Compound & System & Theory & Remark & Result \\
\hline
α-cristobalite SiO₂(101) surface with a single-silanol density of 4.9 nm⁻² & reaction O-SiMe2(NMe2)* + O3 → O-SiMe2(NMeCH2-OOOH)* (oxidant's insertion; following O-H* + SiMe2(NMe2)2 → O-SiMe2(NMe2)* + HNMe2; the grafted Si is bonded to one O of the surface), surface cell area 1.63 nm² & transition-state theory on rev-vdW-DF2//r2SCAN+rVV10 & not checked against measurements; a lower path may exist; one determinant describes ozone poorly & lg(r/s⁻¹) per free surface site, gas → TS, 1 Torr, 300 °C 4.5; lg(r/s⁻¹) per free surface site, gas → TS, 1 Torr, 400 °C 4.1 \\
Cl-covered Si(001)-2×1 with rebonded SB steps & reaction H(g) + Cl* → HCl(g) (abstraction by a radical) at a surface Si atom that is rebonded to a step, 4.73 nm² cell & transition-state theory on RPBE//r2SCAN+rVV10 & r2SCAN+rVV10 missed its lab check on barriers & lg(r/s⁻¹) per free surface site, gas → TS, 1 Torr, 400 °C 3.9; lg(r/s⁻¹) per free surface site, gas → TS, 1 Torr, 600 °C 4.4; lg(r/s⁻¹) per free surface site, gas → TS, 1 Torr, 800 °C 4.7; lg(r/s⁻¹) per free surface site, gas → TS, 1 Torr, 1000 °C 4.9 \\